formula, symmetry, functional, result
TlAgCu2Br4, I222, r²SCAN with spin–orbit coupling, SOC-induced valence-band spin splitting 1 meV; valence-band spin-splitting coefficient α 0.06 eV Å; SOC-induced conduction-band spin splitting 940 meV; conduction-band spin-splitting constant α 2.0 eV Å
Rh4Sc5Si6, Immm, r²SCAN, "mean ε2 over 800–2500 nm (interband only, no Drude term) 26"